First-principles data

[HSE06] orthorhombic Ca2Si: computed electronic band gap = 0.7 eV; vs measured: band gap 0.9 eV (298 K)
[r2SCAN] K2BeSe2 (space group Ibam): computed electronic band gap = 3.3 eV
[DD-RSH-CAM with spin-orbit coupling] orthorhombic TiSnO4 (space group Cmmm, No. 65): computed electronic band gap = 4.5 eV
[HSE06] HgZn2Te3 (space group Cc): computed electronic band gap = 1.4 eV